Ti$_2$FeO$_5$ (P$\bar{1}$) | CAM-B3LYP (remark: doubtful) | computed widest gap near the Fermi level 4.865 eV